| Formula | Space group | System | Method | Remark | Result | observed |
|---|---|---|---|---|---|---|
| Al2WO6 | P4_2/mnm, #136 | (110) surface plane | DFT (r2SCAN) | - | surface energy 1.00 J/m² | - |
| ordered Cu2Te0.5Se2.5 | Pmmn, #59 | - | a learned potential, on a structure that the potential relaxed and DFT didn't | - | volume by a learned potential, on a structure that it relaxed and DFT didn't 20.41 Å³ per atom; formation energy by a learned potential, on a structure that it relaxed and DFT didn't -0.059 eV per atom; energy above rivals by a learned potential, on a structure that it relaxed and DFT didn't 105 meV per atom | - |
| kyanite (Al2SiO5) | P-1 | - | r2SCAN+rVV10 | - | formation energy -3.26 eV per atom | formation enthalpy -2589.5 kJ/mol (kyanite, 298 K) |
| Zr2BeB3 | R-3 | - | DFT (r2SCAN) | - | computed band gap 0.00 eV | - |
| U3GeSi4 | Amm2 | - | DFT (r2SCAN) | - | formation energy -0.43 eV per atom | - |
| La3AlTe6 | Cmc2_1, #36 | - | the study of doping limits (r2SCAN, against HSE06's band edges) | - | p-type doping limit above the valence-band top 0.18 eV; n-type doping limit below the conduction-band bottom -0.03 eV | - |
| Ir4SnSb3 | Pmmn, #59 | - | DFT (r2SCAN) | - | density 13.35 g/cm³; energy above competing phases 59 meV/atom; cohesive energy 5.17 eV/atom; states at Fermi level 0.43 per eV per atom | - |
| RbBa7Sc4Nb4O24 | P-43m, #215 | neutral O vacancy (V_O), oxygen-rich environment | DFT (r2SCAN) | - | formation energy 0.23 eV | - |
| CaGa2O4 | Pna2_1, #33 | - | DFT (r2SCAN) | - | shear modulus 41 GPa; Young's modulus 107 GPa | - |
| LiY2AgTe4 | P2/m, #10 | - | r2SCAN+rVV10 | - | shear modulus 23 GPa; Young's modulus 58 GPa | - |
| Er3Cu3AlSi2 | Cmc21 | (312) surface | DFT (r2SCAN) | perhaps lowered by a distortion | surface energy 1.34 J/m² | - |
| Nb4GeB4 | Immm, #71 | - | DFT (r2SCAN) | - | net magnetic moment 0.00 μB per atom | - |
| Pd2Cd3 | Immm, #71 | (001) surface plane, sites: 1 | RPA, on RPBE's structures | relaxed again to a volume 10% larger than its try's | adsorption energy of H in the RPA 0.48 eV | - |
| KAu4In6 | P-6m2, #187 | - | DFT (r2SCAN) | - | density 9.83 g/cm³; energy above competing phases 7 meV/atom; cohesive energy 2.95 eV/atom; states at Fermi level 0.31 per eV per atom | - |
| In7AlAs8 | F-43m | - | DD-r2SCANH with spin-orbit coupling | - | computed band gap 0.65 eV | - |
| Na2SnO3 | C2/c | - | DFT (r2SCAN) | - | formation energy -1.93 eV per atom | Na2SnO3 (phase not stated): formation enthalpy -276 kcal/mol (298 K) |
| Cu3Hf2Ta2O12 | Pn-3 | (201) surface | r2SCAN+U | may be polar | surface energy 1.60 J/m² | - |
| Bi2O3 | P-42_1c, #114 | start: r²SCAN, carriers: electrons | G₀W₀@r2SCAN | - | electron mass by G0W0, in the lightest direction 0.35 mₑ; electron mass by G0W0, in the heaviest direction 0.42 mₑ; assured density-of-states mass of the electrons by G0W0 0.36 mₑ; complexity factor of the electrons by G0W0 1; assured complexity factor of the electrons by G0W0 1 | - |
| Zn7B36N36 | Cm, #8 | - | DFT (r2SCAN) | - | formation energy -1.17 eV per atom | - |
| La6FeTe8 | I-4, #82 | - | r2SCAN+rVV10 | - | density 6.95 g/cm³; cohesive energy 5.01 eV/atom | - |
| W3Sb2O12 | P-3m1 | - | DFT (r2SCAN) | - | computed band gap 2.65 eV | - |
| Rb4SrO2(O2) | Cccm, #66 | (110) surface plane | DFT (r2SCAN) | - | surface energy 0.37 J/m² | - |
| CoNi3GaGe3 | Pmn21 | - | DFT (r2SCAN) | - | bulk modulus 151 GPa | - |
| ZrGa2 | Cmmm, #65 | - | DFT (r2SCAN) | - | shear modulus 70 GPa; Young's modulus 174 GPa | - |
| Ag2CuAsO4 | P1 | - | r2SCAN+rVV10 | - | bulk modulus 82 GPa | - |
| Nd8Ni4O17 | I41/amd | - | r2SCAN+U | 4f moments left out; the magnetic order is undecided | net magnetic moment 0.21 μB per atom | - |
| TaNF2 | P6_3/mmc, #194 | - | hybrid DFT (HSE06) | - | computed band gap 1.87 eV | - |
| MoGaAl | Cmcm, #63 | (010) surface plane | DFT (r2SCAN) | on (010), next to Mo | energy of H2's fragments side by side in r2SCAN -0.14 eV | - |
| BaIrSi | Cmce, #64 | - | DFT (r2SCAN) | - | net magnetic moment 0.00 μB per atom | - |
| Sr7Si21N32 | Cm, #8 | - | DFT (r2SCAN) | - | computed band gap 2.95 eV | - |
| Li2ScHfN3 | P2/m, #10 | - | DFT (r2SCAN) | - | bulk modulus 159 GPa | - |
| MnCoSi2 | P2_1, #4 | (100) surface plane | DFT (r2SCAN) | - | work function 4.65 eV | - |